Calculated properties

[HSE] BiSbGeO5 (Cm, No. 8), ε_[001] = +0.8%, uniaxial: computed electronic band gap = 3.51 eV
[HSE] Al4AsS3 (I4/mmm), +3.6% uniaxial strain along [001], other dimensions held: computed electronic band gap = 0.00 eV
[rSCAN] Li5NBr2 (Immm, No. 71): computed electronic band gap = 2.65 eV
[HSE] LuScAl2O6 (R3, No. 146): computed electronic band gap = 6.75 eV